Simulation summary

Task: estimate the HSE06 result for Ca on Hf's site next to Nb on Hf's site in monoclinic HfO2 (P21/c) (in its lowest form at each charge) (remark: the pair may not be bound; the supercell may bias an open shell's anisotropy; not checked against measurements).
Answer: dE_f/dε_∥ ((001) biaxial strain, tension positive, charge state -3, EF = E_VBM) -285 meV/% and slope of defect formation energy vs. tensile strain, uniaxial stress along [100], charge -3, Fermi level at the valence band edge -179 meV/%